Computed values

crystal & system & functional & remark & result \\
\hline
EtSH adsorbed on InP(100)-(2×2), ending in P dimers with one H each & 0.72 intact molecules per nm² & r²SCAN+rVV10 & - & slab deformation energy 0.03 eV; adsorbate deformation energy 0.00 eV; interaction energy between the distorted adsorbate and distorted surface -0.57 eV; ΔE$_c$,nl on adsorption (nonlocal dispersion term) -0.29 eV \\
gaseous SrBr2 & name: strontium dibromide & binary-encounter-Bethe (BEB) theory on G0W0 levels//ωB97X-D3(BJ) & not checked against measurements & Maxwell-averaged electron ionisation rate coefficient ⟨σv⟩ at T$_e$ = 2 eV 8.2e-16 m³/s; Maxwell-averaged electron ionisation rate coefficient ⟨σv⟩ at T$_e$ = 3 eV 5.8e-15 m³/s; Maxwell-averaged electron ionisation rate coefficient ⟨σv⟩ at T$_e$ = 5 eV 3.1e-14 m³/s; Maxwell-averaged electron ionisation rate coefficient ⟨σv⟩ at T$_e$ = 10 eV 1.3e-13 m³/s \\